{"formula": "tetragonal AlBN2", "sg": "P-4m2", "case": "(110) plane strained biaxially by +2%, remaining dimensions unchanged", "xc": "GGA-PBEsol", "lowest optical phonon at the zone centre (negative if imaginary) [cm⁻¹]": 413.3, "mean electronic relative permittivity": 4.938, "long-wavelength refractive index (mean over directions)": 2.222}
{"formula": "rhombohedral sodium metaniobate", "sg": "R3m", "xc": "revPBE", "lowest optical phonon at the zone centre (negative if imaginary) [cm⁻¹]": 107.7}